Q: What does CCSD(T)//ωB97X-D3(BJ) give for the gas-phase dissociation Sc(SiH3)Cl2 → Sc(SiH3)Cl + Cl (remark: not checked against measurements)?
A: The bond strength (BDE, 0 K) is 5.42 eV.

Task: estimate the ωB97M-V//ωB97X-D3(BJ) result for the gas-phase dissociation PH2(OEt) → PH(OEt) + H (remark: not checked against measurements).
Answer: bond strength (BDE, 0 K) 3.32 eV